r2SCAN-D4/SMD//B3LYP-D4 run on the aqueous cleavage of the Si-O bond of Si(OH)2F-OSiH3 (a cluster model of SiO2) by acid hydrolysis with H3O⁺, 2 further explicit waters, etchant at 1 mol/L, an alternative to the lowest path found, associative path (remark: this method missed its lab check; the vibrations don't confirm a saddle; probably too high, as the hydronium must stay beside the bond) finished: Gibbs free energy barrier at 25 °C (largest rise from the reactants or any preceding minimum) = 76.7 kJ mol⁻¹
scalar-relativistic LDA run on neon–tantalum neutral-atom pair in isolation, lowest electronic state found, spin-unrestricted (remark: unlike r2SCAN's) finished: net unpaired electron count at an internuclear distance of 1.3 Å = 1
PBE0-D3(BJ)//ωB97X-D3(BJ) run on loss of CO from CoBr(CO)3 to give CoBr(CO)2 in the gas phase (remark: not checked against measurements; a ground state's spin is unsure) finished: bond dissociation energy D_0 = 1.00 eV
binary-encounter-Bethe (BEB) theory on Hartree-Fock orbitals with an ωB97M-V threshold run on gaseous Hf(NH2)(NMe2)2, name: amidobis(dimethylamido)hafnium (remark: not checked against measurements; Hartree-Fock's electronic state may differ from DFT's) finished: k_ion (Maxwellian electrons, kBT = 2 eV) = 2.2e-15 m³/s, k_ion (Maxwellian electrons, kBT = 3 eV) = 9.5e-15 m³/s, k_ion (Maxwellian electrons, kBT = 5 eV) = 4.2e-14 m³/s, k_ion (Maxwellian electrons, kBT = 10 eV) = 1.8e-13 m³/s
DFT-r2SCAN run on PbTe (Fm-3m, no. 225), 1/6[-1-12](111) slip (remark: not checked against measurements; the crystal is soft or unstable, so it depends on the cell's height) finished: γ_usf with in-plane atomic positions held fixed and relaxation along the plane normal = 260 mJ/m², u_max/u_slip on the γ-line, with relaxation only perpendicular to the slip plane = 0.8, peak restoring shear stress from the GSFE curve, normal-only relaxation = 2.16 GPa, generalized stacking fault energy (GSFE) at the end of the slip path, relaxed only normal to the fault plane = 255 mJ/m²
RPBE ΔSCF on r2SCAN+rVV10 geometries run on clean W(110) surface, N atom (in C8H23HfN4; bonded to 2 C and Hf) of reacted Hf(NMe2)4 (split into C8H23HfN4 (on W) and H (on W)), coverage 0.88 per nm² (remark: its lab check passed, but had no case like this; other products may be lower; the hole is probably overscreened in this small cell; a charge-transfer final state, so the main line may lie higher) finished: N 1s XPS peak position on a Fermi-referenced binding-energy scale calibrated with one measured line = 398.16 eV
DFT (LDA) run on polar orthorhombic (Pca21) ZrO2 with Gd on 12.5% of the cation sites and compensating vacancies on 3.12% of the O sites, (111) film at 0% biaxial strain, one quasi-random Zr28Gd4O62 cell (remark: not checked against measurements; a more distorted form of the stress-free polar phase is lower) finished: cell parameter a = 5.224 Å, b = 5.070 Å, lattice constant c = 5.123 Å
RPBE//rev-vdW-DF2 run on CH3C(O)2CHC(C)O(ads) → CH3C(CH)(O)O(ads) + CCO(ads) on Ru(10-11) finished: forward barrier Ea,fwd, referenced to the adsorbed reactant = 0.95 eV
HSE06-D3(BJ) on r2SCAN+rVV10 geometries run on a parallel bilayer of HfSe2 on ZrSe2 sliding from AbC AbC to AbC BcA stacking, sites lettered from the bottom, anions in capitals, strained to a common lattice (remark: not checked against measurements) finished: electrostatic potential step change (top − bottom, in vacuum) = -17.6 mV, switchable 2D polarization (half the absolute change in out-of-plane dipole moment per unit area) = 0.078 pC/m
ωB97X-D3(BJ) run on gaseous Mg(EtCp)2⁻, doublet, anion of: bis(ethylcyclopentadienyl)magnesium (remark: the ion is at best metastable) finished: shortest distance from the central magnesium atom to a ligand carbon atom = 2.446 Å, longest Mg–C distance from the central atom to a ligand = 2.813 Å, EtCp-Mg-EtCp angle = 142 degrees
scalar-relativistic Hartree-Fock run on palladium–platinum neutral-atom pair in isolation, lowest electronic state found, relative to the separate atoms (remark: not checked against measurements) finished: interatomic potential at 0.4 Å = 8030.2 eV, interatomic potential at 0.45 Å = 5567.7 eV, interatomic potential at 0.5 Å = 3969.5 eV, interatomic potential at 0.6 Å = 2172.7 eV, interatomic potential at 0.7 Å = 1248.8 eV, interatomic potential at 0.8 Å = 727.6 eV
harmonic transition-state theory on RPBE//rev-vdW-DF2 run on decomposition of surface-bound SiF4 to surface-bound SiF3 and fluorine adatom on Mo(321) (remark: the saddle is mainly another motion than the bond's breaking; the reactant is unbound in this method, so this means little) finished: base-10 logarithm of the forward reaction rate constant in s⁻¹ at 200 °C = 9.3, base-10 logarithm of the forward reaction rate constant in s⁻¹ at 300 °C = 9.8, base-10 logarithm of the forward reaction rate constant in s⁻¹ at 400 °C = 10.1